First-principles data

- Hf2TiSe6 (P-31m): rVV10 B$_0$ 36 GPa
- tetragonal Ag$_5$F$_4$Br(100) (I4/m, tetragonal), 7.8 Å slab: r²SCAN (remark: doubtful: the cells may differ in a second way, such as a distortion that only some of them made, so their differences needn't come from the stated change) surface energy 0.35 J/m2
- Pb4SnSSe4 (I4/m), (100) surface, 19.1 Å film: r²SCAN surface energy 0.29 J/m2
- monoclinic cesium magnesium silver selenide (CsMgAgSe$_2$) (C2/m, monoclinic), neutral Ag vacancy, 30-atom supercell, referenced to the pure elements: BLYP (remark: doubtful: it includes the strain energy of another functional's geometry) ΔE$_f$ 0.94 eV
- V-Mo compound V$_5$Mo$_2$, (100) film, ≈9-Å-thick layer, film plane {332} in the underlying cubic frame: HSE density of electronic states g(E) within roughly 0.2 eV on either side of the Fermi level 0.643 states/eV per atom
- monoclinic Hf$_3$Zr$_2$C$_2$N$_3$ (Cm, monoclinic): HSE12 density of electronic states g(E) within roughly 0.4 eV on either side of the Fermi level 0.191 states/eV per atom
- tetragonal Ti-Ir-Pt compound Ti$_3$Ir$_2$Pt (P4/mmm, tetragonal): SOGGA (remark: doubtful: it includes the strain energy of another functional's geometry) heat of formation -0.85 eV atom⁻¹
- InSbTe3 (Pnma), sheet, 2 layers: rVV10 average electron effective mass 0.34 m0
- hexagonal V$_4$GeSiN$_2$(11$\bar{2}$0) (P$\bar{6}$m2, hexagonal), 4.4 Å slab: HSE12s (remark: doubtful: it includes the strain energy of another functional's geometry) surface energy 1.78 J/m2
- triclinic LiAgIn$_4$Se$_6$I$_2$ (P1, triclinic): GGA-PBEsol heat of formation -0.59 eV atom⁻¹
- K2Pd3Te4 (Fmmm): GGA-PBEsol heat of formation -0.59 eV atom⁻¹
- Cd3Zn2SeTe4 (F222), P substituting for Te (next to 2 Cd and 2 Zn), 1 in 12: r²SCAN substitution energy E$_{sub}$ 1.51 eV